We ran r2SCAN meta-GGA on Au3Sb4Tm3 (I-43d) and found that its square root of the per-axis mean-square displacement (MSD) of Tm at 0 K is 0.037 Å, its square root of the per-axis mean-square displacement (MSD) of Au at 0 K is 0.035 Å and its square root of the per-axis mean-square displacement (MSD) of Sb at 0 K is 0.036 Å.
When Ca2O2S2Sn (C2/m) is calculated with r2SCAN meta-GGA, the square root of the per-axis mean-square displacement (MSD) of Ca at 0 K is 0.052 Å, the square root of the per-axis mean-square displacement (MSD) of Sn at 0 K is 0.036 Å, the square root of the per-axis mean-square displacement (MSD) of O at 0 K is 0.057 Å and the square root of the per-axis mean-square displacement (MSD) of S at 0 K is 0.056 Å.
We ran r2SCAN meta-GGA on MnP-type RhSi and found that its square root of the per-axis mean-square displacement (MSD) of Rh at 0 K is 0.033 Å and its square root of the per-axis mean-square displacement (MSD) of Si at 0 K is 0.045 Å.
We ran r2SCAN meta-GGA on Heusler InLuPd2 (Fm-3m) and found that its square root of the per-axis mean-square displacement (MSD) of Lu at 0 K is 0.034 Å, its square root of the per-axis mean-square displacement (MSD) of Pd at 0 K is 0.044 Å and its square root of the per-axis mean-square displacement (MSD) of In at 0 K is 0.038 Å.
We ran r2SCAN meta-GGA on SV3 (P42/nbc) and found that its square root of the per-axis mean-square displacement (MSD) of V at 0 K is 0.040 Å and its square root of the per-axis mean-square displacement (MSD) of S at 0 K is 0.044 Å.
We ran r2SCAN meta-GGA on Cu2Se3Ti (C2/m) and found that its square root of the per-axis mean-square displacement (MSD) of Cu at 0 K is 0.049 Å, its square root of the per-axis mean-square displacement (MSD) of Ti at 0 K is 0.045 Å and its square root of the per-axis mean-square displacement (MSD) of Se at 0 K is 0.041 Å.
We ran r2SCAN meta-GGA on orthorhombic AgInS2 and found that its square root of the per-axis mean-square displacement (MSD) of Ag at 0 K is 0.057 Å, its square root of the per-axis mean-square displacement (MSD) of In at 0 K is 0.043 Å and its square root of the per-axis mean-square displacement (MSD) of S at 0 K is 0.055 Å.
We ran r2SCAN meta-GGA on BaAl4 (I4/mmm) and found that its square root of the per-axis mean-square displacement (MSD) of Ba at 0 K is 0.038 Å and its square root of the per-axis mean-square displacement (MSD) of Al at 0 K is 0.058 Å.
We ran r2SCAN meta-GGA on TbMgNi (Cmcm) and found that its square root of the per-axis mean-square displacement (MSD) of Tb at 0 K is 0.036 Å, its square root of the per-axis mean-square displacement (MSD) of Mg at 0 K is 0.065 Å and its square root of the per-axis mean-square displacement (MSD) of Ni at 0 K is 0.049 Å.
When sigma-AlTa2 (P42/mnm) is calculated with r2SCAN meta-GGA, the square root of the per-axis mean-square displacement (MSD) of Ta at 0 K is 0.028 Å and the square root of the per-axis mean-square displacement (MSD) of Al at 0 K is 0.047 Å.
When KCd(CO3)F (P-6c2) is calculated with r2SCAN meta-GGA, the square root of the per-axis mean-square displacement (MSD) of K at 0 K is 0.064 Å, the square root of the per-axis mean-square displacement (MSD) of Cd at 0 K is 0.042 Å, the square root of the per-axis mean-square displacement (MSD) of C at 0 K is 0.055 Å, the square root of the per-axis mean-square displacement (MSD) of O at 0 K is 0.068 Å and the square root of the per-axis mean-square displacement (MSD) of F at 0 K is 0.087 Å.
When Ba3CoO9Sb2 (P-3m1) is calculated with r²SCAN+U, the square root of the per-axis mean-square displacement (MSD) of Ba at 0 K is 0.034 Å, the square root of the per-axis mean-square displacement (MSD) of Co at 0 K is 0.040 Å, the square root of the per-axis mean-square displacement (MSD) of Sb at 0 K is 0.028 Å and the square root of the per-axis mean-square displacement (MSD) of O at 0 K is 0.060 Å.
We ran r2SCAN meta-GGA on GePtS (Pca21) and found that its square root of the per-axis mean-square displacement (MSD) of Pt at 0 K is 0.027 Å, its square root of the per-axis mean-square displacement (MSD) of Ge at 0 K is 0.035 Å and its square root of the per-axis mean-square displacement (MSD) of S at 0 K is 0.043 Å.
We ran r²SCAN+rVV10 on GdRbSe2 (R-3m) and found that its square root of the per-axis mean-square displacement (MSD) of Rb at 0 K is 0.051 Å, its square root of the per-axis mean-square displacement (MSD) of Gd at 0 K is 0.036 Å and its square root of the per-axis mean-square displacement (MSD) of Se at 0 K is 0.043 Å.
We ran r²SCAN+U on CrO (Cccm) and found that its square root of the per-axis mean-square displacement (MSD) of Cr at 0 K is 0.043 Å and its square root of the per-axis mean-square displacement (MSD) of O at 0 K is 0.053 Å.
We ran r²SCAN+U+rVV10 on Br2Mn (P-3m1) and found that its square root of the per-axis mean-square displacement (MSD) of Mn at 0 K is 0.053 Å and its square root of the per-axis mean-square displacement (MSD) of Br at 0 K is 0.048 Å.